- L10 NiCu [P4/mmm, no. 123], (001) in-plane biaxial strain of -2.4%: GGA-PBE mean Fermi velocity 3.050 10⁵ m/s, energy relative to the unstrained cell 8.135 meV/atom
- trigonal Al2GaP2As [P3m1, no. 156]: PBE+D3(BJ) (remark: doubtful: it includes the strain energy of another functional's geometry) formation energy -0.47 eV per atom